When the oxygen vacancy near the interface between amorphous Al2O3 and ZnO(11-20) (2.4 Å into the ZnO from interface 2, at a site bonded to 4 Zn) is calculated with TASK (remark: one site in one model; not converged with the cell's size; the same calculation in HSE06 missed its lab check), the +2/0 CTL relative to the ZnO VBM is 0.90 eV.